Simulation summary

At the r²SCAN level, CaAu5Si2 (space group Immm) (-0.5% uniaxial strain along [010]) shows an a-axis lattice constant of 4.267 angstrom, a lattice parameter b of 7.101 angstrom, a unit cell dimension c of 10.04 angstrom, a ρ of 11.80 g/cm^3, an average nearest-neighbor distance of 2.506 angstrom and a shortest Ca nearest-neighbour distance of 3.326 angstrom.